r2SCAN+U shifted to the HSE06 gap run on Sr3LaMn2W2O12 in P2_1 finished: calculated absorption onset relative to the band gap = 1.50 eV, direct-transition absorption onset at α = 10 × 10⁴ cm⁻¹ = 4.01 eV, absorption coefficient at 589 nm from direct transitions = 1.3 per μm, ideal solar conversion efficiency of a 0.5 micron thick PV cell without phonon-assisted absorption = 5.8 %
r2SCAN shifted to the HSE06 gap run on RbLiHfS3 in Cmcm finished: calculated absorption onset relative to the band gap = 0.16 eV, direct-transition absorption onset at α = 10 × 10⁴ cm⁻¹ = 3.25 eV, absorption coefficient at 589 nm from direct transitions = 0.00 per μm, ideal solar conversion efficiency of a 0.5 micron thick PV cell without phonon-assisted absorption = 8.7 %
r2SCAN+U shifted to the HSE06 gap run on SrBiCoRuO6 in Pc finished: calculated absorption onset relative to the band gap = 0.21 eV, direct-transition absorption onset at α = 10 × 10⁴ cm⁻¹ = 2.34 eV, absorption coefficient at 589 nm from direct transitions = 0.91 per μm, ideal solar conversion efficiency of a 0.5 micron thick PV cell without phonon-assisted absorption = 18.6 %
r2SCAN+rVV10 shifted to the HSE06 gap run on BaGeSe2 in Pmc2_1 finished: calculated absorption onset relative to the band gap = 0.09 eV, direct-transition absorption onset at α = 10 × 10⁴ cm⁻¹ = 1.85 eV, absorption coefficient at 589 nm from direct transitions = 16 per μm, ideal solar conversion efficiency of a 0.5 micron thick PV cell without phonon-assisted absorption = 30.6 %
r2SCAN shifted to the HSE06 gap run on Cu2Mg3(AsO4)3 in C2/c finished: calculated absorption onset relative to the band gap = 0.56 eV, direct-transition absorption onset at α = 10 × 10⁴ cm⁻¹ = 5.47 eV, absorption coefficient at 589 nm from direct transitions = 0.00 per μm, ideal solar conversion efficiency of a 0.5 micron thick PV cell without phonon-assisted absorption = 2.8 %
r2SCAN shifted to the HSE06 gap run on Ca4SbPO in I4mm finished: calculated absorption onset relative to the band gap = 0.18 eV, direct-transition absorption onset at α = 10 × 10⁴ cm⁻¹ = 2.76 eV, absorption coefficient at 589 nm from direct transitions = 3.4 per μm, ideal solar conversion efficiency of a 0.5 micron thick PV cell without phonon-assisted absorption = 19.2 %
r2SCAN+U shifted to the HSE06 gap run on NiCrO3 in P-1 finished: calculated absorption onset relative to the band gap = 0.08 eV, direct-transition absorption onset at α = 10 × 10⁴ cm⁻¹ = 2.13 eV, ideal solar conversion efficiency of a 0.5 micron thick PV cell without phonon-assisted absorption = 20.1 %
r2SCAN+rVV10 shifted to the HSE06 gap run on C8H6ClN3O2S4 in P-1 finished: calculated absorption onset relative to the band gap = 0.01 eV, direct-transition absorption onset at α = 10 × 10⁴ cm⁻¹ = 2.20 eV, absorption coefficient at 589 nm from direct transitions = 0.00 per μm, ideal solar conversion efficiency of a 0.5 micron thick PV cell without phonon-assisted absorption = 16.4 %